compound, system, theory, remark, isotropic ¹¹⁹Sn hyperfine coupling a [MHz], axial ¹¹⁹Sn hyperfine coupling b (A∥ = a + 2b) [MHz]
tetragonal rutile SnO₂, "gallium-gallium pair (Ga_Sn–Ga_Sn), charge -1, spin 1/2, about Cs symmetry, nucleus: Sn with 6 O at 2.05 to 2.09 Å, 3.76 Å from the atom with the most spin", DD-PBE0 on HSE06 geometries, the isotropic part lacks core polarization, 10.2, -0.43
cubic diamond (C), "beryllium-tin pair (Be_C–Sn_C), charge +1, spin 1/2, about Cs symmetry, nucleus: Sn with 6 C at 1.97 to 2.28 Å and 1 Be at 2.08 Å, part of the defect, 2.0 Å from the atom with the most spin", DFT-HSE06, the isotropic part lacks core polarization, 810, -80.6
monoclinic HfO₂, "aluminum-tin pair (Al_Hf–Sn_Hf), charge 0, spin 1/2, about C1 symmetry, nucleus: Sn with 7 O at 2.03 to 2.37 Å, part of the defect, 2.28 Å from the atom with the most spin", DFT-HSE06, "a lower, rearranged state exists; the isotropic part lacks core polarization", 74.8, 4.11